methyl-terminated amorphous SiO₂ with residual OH (2.8 Si-CH₃ and 1.4 OH per nm²), a model of SiOCH, reaction O-H* + Ru(acac)3 → O-Ru(acac)2* + Hacac (Ru(acac)3 = tris(acetylacetonato)ruthenium) at a full inhibitor layer of (dimethylamino)trimethylsilane (bound by SiMe3(NMe2) + H* → SiC3H9* + C2H7N; 0.7 per nm²), in-plane cell area 1.45 nm², pressure of the gas 10 Pa
functional: transition-state theory on optB88-vdW//r2SCAN+rVV10
remark: not checked against measurements; one patch of a glass that a learned potential made; the separated products may be too high; the slab may have a lower form; with estimated vibrations
250 °C desorption rate constant of the gaseous product, as log10(k/s⁻¹): 10.6

OH-terminated amorphous HfO₂ (6.7 OH nm⁻²), reaction C2H5S2* + H* → ethanedithiol at a full inhibitor layer of 1,2-ethanedithiol (bound by ethanedithiol + OH* → C2H5S2* + H2O; 3.3 per nm²), cell footprint 1.19 nm²
functional: transition-state theory on r2SCAN+rVV10
remark: this method missed its lab check on layers' densities and losses; one patch of a glass that a learned potential made
250 °C desorption rate constant of the gaseous product, as log10(k/s⁻¹): 6.7